First-principles data

1. amorphous InGaZnO4 of low density (4.75 g/cm³), In atom (bonded to 6 O; 2.53 Å from the defect) at interstitial H (charge +1; as a hydroxyl; nearest metals In at 2.5 Å, In at 2.6 Å, In at 2.7 Å, Zn at 2.9 Å and Ga at 3.2 Å): LAK on r2SCAN geometries (remark: such values missed their lab check, which had only other elements; a learned potential made the glass) QCC C_Q for In-115 236 MHz
2. silanol-terminated SiO2(101) in the α-cristobalite structure, α_OH = 4.9 OH/nm² (single silanols only), reaction O-AlMe2* → O-Al(CH2)* + CH4 (hydrogen transfer between ligands; following O-H* + AlMe3 → O-AlMe2* + CH4; the grafted Al is bonded to one O and one OH of the surface), 1.63 nm² supercell: r2SCAN+rVV10 (remark: not checked against measurements; a lower path may exist; other bonds change too) activation energy of the reverse reaction starting from the adsorbed products 4.06 eV